Bi2Sr4Rb3KAs2 (Imm2, no. 44) / optPBE-vdW / harmonic mean of the directional hole effective masses: 0.971 mₑ / E_mix (ref. KRb3Sr4Bi4 and KRb3Sr4As4, both I4mm): 8.809 meV/atom
Mg6ZnCd3 (Cm) / PET-MAD-S 1.6 (machine-learned potential) / frequency of the highest optical mode at Γ in the computed cell: 295.1 cm⁻¹
w-boron nitride / PBEsol / frequency of the highest optical mode at Γ in the computed cell: 1118 cm⁻¹
RhIr2Mg6 (P-3m1, no. 164) / HSEsol / volume: 16 Å3/atom